First-principles data

Sc2O [I41/amd, no. 141] by r2SCAN meta-GGA -> r2SCAN work of adhesion to Al(001) 2.01 J/m2, interface energy γ_int with the (001) face of aluminum from r²SCAN 0.26 J/m2, wetting ratio Wad/2γ with Al(001) (r²SCAN) 0.94
EuTi2Sb2O [P4/mmm, no. 123] by r2SCAN meta-GGA -> r2SCAN work of adhesion to Al(001) 0.64 J/m2, interface energy γ_int with the (001) face of aluminum from r²SCAN 0.92 J/m2, wetting ratio Wad/2γ with Al(001) (r²SCAN) 0.30
Nb4O5 [Cmmm, no. 65], partner: Al(001) by r2SCAN meta-GGA -> r2SCAN work of adhesion to Al(001) 1.21 J/m2